LAK run on Zr₂Ti₂CN (space group No. 65) (remark: doubtful: it includes the strain energy of another functional's geometry) finished: formation energy referenced to the Cmmm phases of Zr₄CN and Ti₄CN = 6.286 meV atom⁻¹